crystal  case  functional  remark  lattice constant a [Å]  lattice constant b [Å]  lattice constant c [Å]
Al,Sc-codoped polar orthorhombic (Pca2_1) Hf0.5Zr0.5O2 with Al on 6.25% and Sc on 6.25% of the cation sites and compensating vacancies on 3.12% of the O sites  stress-free, one quasi-random Hf14Zr14Al2Sc2O62 cell  HSE  not checked against measurements; a more distorted form of the stress-free polar phase is lower  5.220  5.042  5.051